DFT results

diamond-cubic germanium (Fd-3m), Au_Ge defect, at the measured lattice, charge 0, spin 1/2, about Cs symmetry, nucleus: Ge with 3 Ge at 2.43 to 2.48 Å and 1 Au at 2.48 Å, with the most spin, mean of 2 alike; HSE06 (remark: sensitive to the k-mesh; rough, as it's sensitive to the k-mesh; the isotropic part lacks core polarization); isotropic ⁷³Ge hyperfine coupling a: -40.5 MHz; axial ⁷³Ge hyperfine coupling b (A∥ = a + 2b): -8.69 MHz